Computed values

Q: What does mBJ give for ordered Sn₀.₅Si₀.₂₅Ge₀.₂₅O₂ [P1] (remark: doubtful)?
A: The directionally averaged hole effective mass (harmonic mean) is 7.833 m_0.

Task: estimate the PBE result for a Hg-for-Ga substitution (next to 4 Ga and 8 Ta) in Ta₂Ga₃ [P4/m] (substitution level 1/18).
Answer: unit-cell edge length a 6.354 angstrom, unit cell dimension c 4.142 angstrom, average distance from the impurity site to the 12 nearest atoms 2.933 angstrom and lattice volume change on a per-atom basis 0.931 %

Q: What does r²SCAN+rVV10 give for the (010) surface of ScCu3In2O6 [C2/m] (14.8 Å film)?
A: The calculated band gap is 0.81 eV.

Task: estimate the PBEsol result for a Ni-for-P substitution in rock-salt tin monophosphide (substitution level 1/16).
Answer: unit-cell edge length a 5.488 angstrom, average distance from the impurity site to the 6 nearest atoms 2.611 angstrom and lattice volume change on a per-atom basis -1.323 %

Q: What does PBEsol give for Zn₅HgS₄Se₂ [Cm]?
A: The volumetric mass density is 5.324 g/cm3, the mean nearest-neighbour (NN) spacing is 2.356 angstrom, the unit-cell edge length a is 6.772 angstrom, the b is 11.73 angstrom, the unit cell dimension c is 6.777 angstrom and the ∠(a, c) of the conventional cell is 109.4 deg.

Q: What does LDA give for a neutral In vacancy in ordered In₀.₂₅Ga₀.₅Al₀.₂₅As [P4̄m2] (64-atom supercell)?
A: The calculated largest eigenvalue gap in the neighborhood of the Fermi level is 0.322 eV and the calculated HOMO-LUMO gap is 0.000 eV.

Task: estimate the RPBE result for the (112̄0) InPb surface [R3̄m] (7.0 Å thick) (remark: doubtful: it includes the strain energy of another functional's geometry).
Answer: E_surf 0.27 J/m2

Task: estimate the LDA result for the (110) surface of MnNiAlSi [F-43m] (4.0 Å film).
Answer: vacuum work function 4.63 eV

Q: What does r2SCAN give for Al [I4/mmm]?
A: The electronic density of states near the Fermi level (within about 0.4 eV) is 0.355 states/eV per atom.

Task: estimate the PBEsol result for a neutral Ir vacancy in RuIr [P4/mmm] (32-atom cell, Ir-rich).
Answer: E_f 3.17 eV

Q: What does PBE give for the (010) InScAl₂O₆ surface [P2₁/c] (5.1 Å thick)?
A: The valence band maximum below the vacuum level is 6.12 eV.

Task: estimate the SCAN result for a neutral N vacancy (site 4 of 4) in GeSi₂N₄ [P2₁/m] (28-atom supercell) (remark: doubtful).
Answer: net spin magnetic moment per cell 0.500 μB and largest atomic spin magnetic moment 0.109 μB

Task: estimate the r2SCAN result for ordered In₀.₄Ga₀.₄Al₀.₂P₀.₈As₀.₂ [Cm] (remark: doubtful).
Answer: CBM effective mass 0.12 m_0

Q: What does rev-vdW-DF2 give for a sheet of SnZnS2 [R3m] (2 layers)?
A: The directionally averaged hole effective mass (harmonic mean) is 2.087 m_0.

Q: What does PBE give for AlB₂P₂As [P3m1]?
A: The unit-cell edge length a is 3.487 angstrom, the unit cell dimension c is 8.769 angstrom, the volumetric mass density is 3.336 g/cm3, the mean nearest-neighbour (NN) spacing is 2.082 angstrom and the closest atom–atom distance is 1.969 angstrom.

Task: estimate the LDA result for a sheet of ordered W₀.₅Mo₀.₅Se₁.₇₅Te₀.₂₅ [Pm] (1 monolayer) (remark: doubtful: it includes the strain energy of another functional's geometry).
Answer: E_form -0.55 eV/atom

Q: What does LDA give for neutral W on the Nb site in Nb₃WC₄ [Pm3̄m] (pure-element reservoirs, 32-atom supercell) (remark: doubtful: it includes the strain energy of another functional's geometry)?
A: The E_f is 1.68 eV.

Q: What does PET-MAD-S 1.6 (machine-learned potential) give for SnPbSi₃CGe₄ [Cm]?
A: The incompressibility is 72 GPa.

Q: What does LDA give for the (111) LuIn₃ surface [Pm3̄m] (10.3 Å thick)?
A: The mean nearest-neighbour (NN) spacing is 3.103 angstrom, the geometric slab thickness excluding atomic radii is 8.109 angstrom and the closest atom–atom distance is 3.060 angstrom.

Q: What does PBE give for the (110) surface of zinc-blende CdTe [F-43m] (20.6 Å film)?
A: The electron affinity χ is 4.14 eV.
Measurements on CdTe (zinc blende, F-43m) find an electron affinity of 4.3 eV.

Q: What does PBE give for N substituting for Ge in GeSi3 [R-3m] (1 in 8)?
A: The unit-cell edge length a is 3.869 angstrom, the unit cell dimension c is 37.58 angstrom, the average distance from the impurity site to the 4 nearest atoms is 2.059 angstrom and the lattice volume change on a per-atom basis is -3.979 %.

Task: estimate the r²SCAN+D3(BJ) result for a (100) film of BaAl₄ (ca. 9 Å thick).
Answer: electronic density of states near the Fermi level (within about 0.2 eV) 0.453 states/eV per atom

Q: What does PBE+D3(BJ) give for a sheet of ordered InTe₀.₅Se₀.₅ [R3m] (N = 2 layers) (remark: doubtful)?
A: The electron affinity χ is 4.25 eV.

Q: What does PBE give for the (100) facet of WP₂ (tungsten diphosphide) [C2/m] (14.9 Å thick)?
A: The electronic density of states near the Fermi level (within about 0.2 eV) is 0.444 states/eV per atom.